1. single O atom inserted into amorphous Ru70Ta30, in one cell, at the most stable site, with nearby atoms Ta 2.05, Ta 2.08, Ru 2.11, Ta 2.27, Ru 2.35 Å away, without zero-point energy: DFT-r2SCAN (remark: not checked against measurements; a learned potential made the glass) ΔE_sol per atom from triplet O2(g) at the lowest-energy site -2.99 eV